First-principles data

With r2SCAN+rVV10, we obtain for a top Ga atom (originally bonded to 3 F and 2 O) carrying 1 OiPr (the surface has 1 F fewer) on fluorinated β-Ga₂O₃(010) with 11.6×10¹⁴ F/cm² (simulation cell with a 1.37 nm² cross-section parallel to the surface) (remark: the surface is metastable, as it has a lower form) a Bader charge of the Ga atom of 2.06 e, a total Bader charge of the ligands of -0.53 e, an outward displacement of the Ga atom of 0.04 Å, a length of the Ga atom's shortest bond to the surface of 1.86 Å and a number of the Ga atom's remaining bonds to the surface of 4.
Calculations on a top Ga atom (originally bonded to 5 F) on fivefold site on the (01-12) surface of GaF₃ (simulation cell with a 2.01 nm² cross-section parallel to the surface) with r2SCAN+rVV10 yield a Bader charge of the Ga atom of 2.23 e and a length of the Ga atom's shortest bond to the surface of 1.83 Å.